formula	space group	functional	bulk modulus [GPa]	shear modulus [GPa]	Young's modulus [GPa]	measured
Sn5Nb2	P-1	r2SCAN+rVV10	98	44	114	-
Be	P63/mmc	DFT-r2SCAN	125	168	348	bulk modulus = 110 GPa (hcp, 298 K, annealed), shear modulus = 145 GPa (polycrystal, high-purity block, ultrasonic), Young's modulus = 303 GPa (hcp)
ThBa2C6	C2/c	r2SCAN+rVV10	72	33	86	-
BeCsBN2	Fmmm	r2SCAN+rVV10	87	50	126	-
Heusler MnRh2Ge	Fm-3m	DFT-r2SCAN	209	65	178	-
BaK2O2	P-3m1	r2SCAN+rVV10	44	21	54	-